monoclinic GaInAuCa [C2/m], (110) surface plane, slab thickness = 8.2 Å / r2SCAN+D4 / E_vac − E_F: 3.04 eV
rhombohedral ZnCd4O5 [R3m], (11-20) surface plane, slab thickness = 5.2 Å / HSE06 hybrid DFT (remark: doubtful: it includes the strain energy of another functional's geometry) / surface energy σ: 0.78 J m-2
orthorhombic Zn3Se2Te [C222], neutral H at an interstitial site, calculated in a cell of 24 atoms / AM05 / calculated largest energy gap near the Fermi level: 1.003 eV / calculated gap between the highest occupied and lowest unoccupied levels: 0.000 eV
hexagonal SnZrScC [P6_3mc], (11-20) surface plane, slab thickness = 5.0 Å / GAM / density of states within about 0.2 eV of the Fermi energy: 0.812 states/eV per atom
rhombohedral Bi4Ga4CdS [R3m], (010) surface plane, slab thickness = 8.9 Å / PET-OMAD-S (machine-learned potential) / surface energy σ: 0.32 J m-2
cubic Al4InCuO8 [F-43m], neutral O vacancy defect (next to 3 Al and 1 Cu), 28-atom supercell, referenced to the pure elements / DFT-LDA (remark: doubtful: it includes the strain energy of another functional's geometry) / E_form: 5.65 eV
monoclinic BiLa4As2Se [P2/m], neutral As vacancy defect (site 1 of 2), 32-atom supercell, referenced to the pure elements / r2SCAN+D3(BJ) / E_form: 4.60 eV
monoclinic SrTeO4 (strontium tellurate) [P2/c], (010) surface plane, slab thickness = 18.1 Å / PBEsol+D3 / electron affinity χ: 3.49 eV